1. Ca1 Cl6 Cs1 Mn1 [No. 5], neutral interstitial chlorine, supercell of 27 atoms: HISS theoretical energy separation between the highest filled and lowest empty states 1.791 eV, net spin magnetic moment per cell 11 Bohr magnetons, max. atomic spin moment ms 3.886 Bohr magnetons
2. As4 Ca5 P4 [No. 12], tin-on-arsenic substitution, on 1 of 8 sublattice sites: r2SCAN+D3(BJ)-ATM (remark: doubtful: the moment doesn't fit the electron count, so bands are partly filled on this k-mesh) theoretical energy separation between the highest filled and lowest empty states 0.000 eV
3. In2Ga2PAs3 [P-4m2], neutral In vacancy, 32-atom cell: GGA-PBEsol theoretical energy separation between the highest filled and lowest empty states 0.000 eV
4. Mg1 S1 [No. 136], arsenic-on-sulfur substitution, on 1 of 16 sublattice sites: DD-r2SCANH theoretical energy separation between the highest filled and lowest empty states 2.657 eV, net spin magnetic moment per cell 1 Bohr magnetons, max. atomic spin moment ms 0.361 Bohr magnetons
5. In1 Si1 Te3 [No. 162], gallium-on-tellurium substitution, on 1 of 18 sublattice sites: HSE theoretical energy separation between the highest filled and lowest empty states 0.000 eV
6. W3MoS5Te3 [P3m1]: DFT-LDA theoretical energy separation between the highest filled and lowest empty states 0.000 eV
7. As2 In7 P2 Sb3 [No. 1], tellurium-on-antimony substitution (site 1 of 3), on 1 of 6 sublattice sites: HSE theoretical energy separation between the highest filled and lowest empty states 0.000 eV
8. GaSe [P-6m2], Ir substituting for Ga (site 1 of 2), 1 in 16: GGA-PBEsol theoretical energy separation between the highest filled and lowest empty states 0.000 eV
9. WO3 [Pm-3m], Cu substituting for W, 1 in 8: HSE (remark: doubtful: the moment doesn't fit the electron count, so bands are partly filled on this k-mesh) theoretical energy separation between the highest filled and lowest empty states 0.000 eV, net spin magnetic moment per cell 0.750 Bohr magnetons, max. atomic spin moment ms 0.075 Bohr magnetons
10. Fr6 Ga8 Sn1 [No. 8], near configuration: HSE theoretical energy separation between the highest filled and lowest empty states 0.000 eV
11. Sc7AlN8 [Pmmm], C substituting for N (site 1 of 4), 1 in 16: SOGGA theoretical energy separation between the highest filled and lowest empty states 0.000 eV
12. Mo2 S5 Te3 W2 [No. 156], neutral missing tellurium atom (site 3 of 3), supercell of 48 atoms: rVV10 theoretical energy separation between the highest filled and lowest empty states 0.000 eV
13. C1 Ge3 Si4 [No. 25]: HSE theoretical energy separation between the highest filled and lowest empty states 0.000 eV
14. Pb3 S4 Sn1 [No. 25], neutral interstitial tin, supercell of 32 atoms: BEEF-vdW theoretical energy separation between the highest filled and lowest empty states 0.000 eV
15. Ag1 Cd2 Ga1 S4 [No. 31], germanium-on-sulfur substitution (site 1 of 3), on 1 of 16 sublattice sites: GW (G0W0@r2SCAN) theoretical energy separation between the highest filled and lowest empty states 1.013 eV
16. Br1 Cl1 Zr1, selenium-on-chlorine substitution in a sheet, 25% Se doping: HSE theoretical energy separation between the highest filled and lowest empty states 0.644 eV, net spin magnetic moment per cell 1 Bohr magnetons, max. atomic spin moment ms 0.410 Bohr magnetons
17. Ba2 Bi2 Se5 [No. 164], neutral missing selenium atom (next to 3 Bi), supercell of 36 atoms: DFT-LDA theoretical energy separation between the highest filled and lowest empty states 0.189 eV
18. N3 Y1 Zn3 [No. 194], silicon-on-nitrogen substitution (6-fold site), 16.7% Si doping: HSE theoretical energy separation between the highest filled and lowest empty states 0.000 eV
19. AgCu2PS4 [Pmn21], Pd substituting for Cu, 6.25% Pd: HSE theoretical energy separation between the highest filled and lowest empty states 1.272 eV, net spin magnetic moment per cell 1 Bohr magnetons, max. atomic spin moment ms 0.536 Bohr magnetons
20. Sb2Se3 [P21/m], Br substituting for Se (site 3 of 3), 1 in 24: rev-vdW-DF2 theoretical energy separation between the highest filled and lowest empty states 0.000 eV
21. GaS [R-3m], Si substituting for S, 1 in 14: HSE theoretical energy separation between the highest filled and lowest empty states 0.953 eV
22. Ag2 Cd1 Ge1 Se2 Te2 [No. 5]: PBEsol+D3(BJ) (remark: doubtful: the k-points may have missed a band edge, or a crossing of bands) theoretical energy separation between the highest filled and lowest empty states 0.056 eV
23. Al1 As2 Ga2 P1 [No. 5], neutral missing arsenic atom (site 3 of 4), supercell of 48 atoms: DD-r2SCANH theoretical energy separation between the highest filled and lowest empty states 0.849 eV, net spin magnetic moment per cell 1 Bohr magnetons, max. atomic spin moment ms 0.183 Bohr magnetons
24. In1 N3 Sc2 [No. 129], silicon-on-nitrogen substitution (next to 1 In and 5 Sc), 16.7% Si doping: HSE theoretical energy separation between the highest filled and lowest empty states 0.000 eV